Cu3Ta7O19 in P2_1/m by r2SCAN+U -> shear modulus G 49 GPa, Young's modulus 135 GPa
Cu2Mg2CdTe4 in P-3m1 by r2SCAN+rVV10 -> heat of formation -0.50 eV/atom
MgHf2Ir4Cd in I4_1/amd by GGA-PBEsol -> magnetic moment 0.00 μB per atom
BIT in Pc by r2SCAN+U -> heat of formation -2.32 eV/atom
HfPN in P4/nmm by GGA-PBEsol -> magnetic moment 0.00 μB per atom
Zn2SiS2 in Imm2 by r2SCAN meta-GGA -> volume per atom 19.8 Å3/atom
hafnium oxysulfide in P2_13 by HSE06 hybrid DFT -> calculated band gap 3.99 eV
ordered Cs0.875Li0.125Pb in Pa-3 by r2SCAN+rVV10 -> bulk modulus K 12 GPa
Cu3GeO4 in C2/m by r2SCAN meta-GGA -> heat of formation -1.05 eV/atom
Ca8MnGe in P4/nmm by r2SCAN meta-GGA -> ρ 2.02 g/cc, E_compound − E_competing phases 38 meV atom⁻¹, energy of cohesion 2.56 eV/atom, DOS at the Fermi level 0.49 per eV per atom
Be4BC in P4/mmm by isotropic Eliashberg theory in PBEsol -> superconducting transition temperature from isotropic Eliashberg theory 0.7 K
AlSb7O19 in C2 by r2SCAN meta-GGA -> bulk modulus K 166 GPa
chalcopyrite BeCN2 by HSE06 hybrid DFT -> magnetic moment 0.00 μB per atom
zircon lutetium vanadate by r2SCAN meta-GGA -> heat of formation -3.25 eV/atom
Ca2TiNbO6 in P2_1/c by r2SCAN+rVV10 -> bulk modulus K 187 GPa
Zn6Ge5SiAs12 in C2 by r2SCAN meta-GGA -> heat of formation -0.24 eV/atom
InTa2Nb6S24 in C2/m by vdW-DF-cx -> volume per atom 18.2 Å3/atom
SrPo3 in C2/m by r2SCAN meta-GGA -> magnetic moment 0.00 μB per atom
Th4OsCSb2 in P-3m1 by r2SCAN meta-GGA -> heat of formation -0.66 eV/atom
calcium selenite in Pnma by r2SCAN+rVV10 -> volume per atom 14.2 Å3/atom
Na4CaFe3(PO4)4 in P2/m by r2SCAN+U -> volume per atom 11.4 Å3/atom
NF3 in R3m by r2SCAN+rVV10 -> volume per atom 14.2 Å3/atom
lead(II) selenide in I4_1/amd by r2SCAN+rVV10 -> heat of formation -0.64 eV/atom [measured: PbSe (Fm-3m): formation enthalpy -102.9 kJ/mol (298 K)]
TlSn2Sb in P4/mmm by r2SCAN+rVV10 -> calculated band gap 0.00 eV